Calculated properties

## Mg3ZrPt2 (Pmc21), (110) surface, 3.7 Å film
r2SCAN+SOC results
workfunction: 3.85 eV

## La5NiTe2 (Pbam), (100) surface, 12.1 Å film
HISS results
workfunction: 2.74 eV

## YbAu3 (Pmmn), (001) surface, 5.2 Å film
r2SCAN results
remark: doubtful: the cells may differ in a second way, such as a distortion that only some of them made, so their differences needn't come from the stated change
workfunction: 4.48 eV

## MgTiCuIn (P4mm), (110) surface, 8.5 Å film
HSE06 results
workfunction: 4.01 eV

## (100)-oriented Rh2PdSn surface (I4/mmm, No. 139), t_film = 6.1 Å
r2SCAN+rVV10 results
workfunction: 4.83 eV

## La6Co2Pd, (11-20)-oriented slab, ~14 Å slab cut parallel to the {10-10} planes of the hexagonal parent structure
r2SCAN results
workfunction: 2.60 eV

## Rb2TaF2Br4 (C2/m), (110) surface, 11.9 Å film
HSE06 results
workfunction: 3.81 eV

## LaN2 (C2/c), (010) surface, 8.2 Å film
r2SCAN results
workfunction: 2.32 eV